Calculated properties

compound, symmetry, case, functional, remark, result, lab value
HfGeO4, "I4_1/a, no. 88", -, r2SCAN meta-GGA, -, "κL along the highest-κ direction at 300 K (r2SCAN, BTE) 13.82 W/m-K; κL(isotopically pure)/κL(natural) − 1 (r2SCAN, 300 K) 0.98 %", -
MnPd2Cu5, "Pbam, no. 55", -, r2SCAN meta-GGA, -, ΔHf -0.17 eV per atom, -
La3BiTe2, "P-3m1, no. 164", -, r2SCAN meta-GGA, -, "principal plasma energy ratio ħω_p,mid/ħω_p,max 1; flat-surface solar absorptance 61 %; visible light transmittance of a film 10 nm thick 55 %; localized surface plasmon resonance quality factor −ε1/ε2 at 633 nm 0.00; optical reflectance for 633 nm light 28 %; reflectance difference between polarizations at 633 nm 5 points", -
Ca2PbSi3O9, P-1, -, HSE06 hybrid DFT, -, "BTE-calculated a-axis lattice thermal conductivity κL at T = 300 K at the HSE06 level 1.78 W/m-K; κph,b (300 K, HSE06 BTE) 1.72 W/m-K; lattice thermal conductivity along the c axis at 300 K (BTE, HSE06) 1.54 W/m-K; mean free path above which phonons carry half of the heat at 300 K (Boltzmann transport, HSE06) 20.5 nm; direction-averaged LTC in the isotopically pure limit at 300 K (phonon BTE at the HSE06 level) 1.72 W/m-K; four-phonon scattering fraction for heat-carrying phonons at 300 K (BTE, HSE06) 9.2 %", -
MgBeTe2, "I-42d, no. 122", "temperature: 300, mass of: Mg, mass: 60.0", "Boltzmann equation in r2SCAN, with Mg's mass set to 60", -, "wave-like tunneling fraction of the lattice thermal conductivity at 300 K from the Boltzmann transport equation in r2SCAN with the mass of one element altered 1.00 %; four-phonon contribution to the total scattering rate of heat-carrying phonons at 300 K with one element's mass modified (BTE, r2SCAN) 8.0 %; mean free path Λ50 at which the normalized cumulative κ_lat reaches 0.5 (r²SCAN BTE, one element's mass modified, T = 300 K) 129.2 nm; κL along a at 300 K (BTE, r2SCAN, one element's mass modified) 10.89 W/m-K; r2SCAN lattice thermal conductivity κ_lat in the b direction at 300 K from the Boltzmann transport equation with one element's mass altered 10.89 W/m-K; r²SCAN Boltzmann transport lattice thermal conductivity κ_lat along c at 300 K with an artificial mass for one element 9.35 W/m-K", -
CsTbS2, "P6_3/mmc, no. 194", -, HSE06 hybrid DFT, 4f levels left out, calculated minimum direct band gap 3.73 eV, -
MgBe2Te3, "Cmc2_1, no. 36", temperature: 300, r2SCAN meta-GGA, -, "κL,c(300 K) from DFT (r2SCAN) + phonon BTE 18.84 W/m-K", -
TaZn2Ga, P4/mmm, -, r2SCAN meta-GGA, -, G-modulus 90 GPa; Young's modulus E 225 GPa, -
C54-TiSi2, -, -, r2SCAN meta-GGA, -, net magnetic moment μ 0.00 μB/atom, -
cubic AlP, -, -, "HSE06, on the structure from r2SCAN", -, high-frequency dielectric constant (HSE06) 7.21, electronic permittivity 7.54
Mn2In2O7, Fd-3m, "gap: HSE06, wavelength: 589, thickness: 200", r2SCAN+U, -, calculated Kane energy EP of the lowest direct interband transition 0.00 eV, -
(211) ZrRhCu2 surface, "Pmmn, no. 59", -, r2SCAN+rVV10, -, surface energy γ 2.24 J m⁻², -
Zr4SiC3, "P6_3/mmc, no. 194", -, linear response in r2SCAN, -, λe-ph 0.49, -
HgCdSn2Sb4, "I-4, no. 82", -, r2SCAN+rVV10, -, K0 45 GPa, -
TlBrCl, Fmm2, -, HSEsol, without LO-TO splitting, highest Γ-point phonon frequency 284 cm^-1, -
Sr3Ga8, Immm, -, r2SCAN meta-GGA, -, ΔHf -0.54 eV per atom, -
WC-type HfS, "P-6m2, no. 187", -, r2SCAN+rVV10, -, net magnetic moment μ 0.00 μB/atom, -
Hg2SiF5, "P2_1/m, no. 11", -, r2SCAN+rVV10, -, Drude plasma frequency for E ∥ b 5.94 eV; intraband plasma frequency for c-axis polarisation 0.22 eV; largest principal plasma frequency 5.94 eV, -
SrZnCr(PO4)2, "P-1, no. 2", -, r2SCAN+U, -, K0 89 GPa, -
TiTeS, P3m1, -, r2SCAN+rVV10, -, calculated band gap Eg 0.00 eV, -
Tb2SeS, "I4_1/amd, no. 141", -, linear response in LDA, -, highest Stoner factor 0.28, -
Zr2TaC3, "C2/m, no. 12", -, r2SCAN meta-GGA, -, K0 266 GPa, -
Ca2CdSe3, "Cc, no. 9", -, r2SCAN+rVV10, -, crystallographic density Dx 3.65 g/cm3; energy relative to competing phases 252 meV per atom; cohesive energy Ec 3.86 eV per atom, -
(20-21) MoFe2 Laves phase surface, -, -, r2SCAN meta-GGA, -, surface energy γ 2.74 J m⁻², -